{"formula": "bare θ-TaN(0001), ending in Ta", "case": "surface Ta atom (bonded to H and 3 N, and to O of the adsorbate; level with the adsorbate-free surface's top heavy atom; one of 2 alike) beside reacted EtOH (split into C2H5O (on Ta) and H (on Ta)), coverage 1.12 per nm²", "xc": "PBEsol ΔSCF on r2SCAN+rVV10 geometries", "remark": "its lab check passed, but had no case like this; the surface is metastable, as it has a lower form; other products may be lower", "EB(Ta 4f7/2) − EB(substrate Ta 4f7/2) [eV]": -0.30}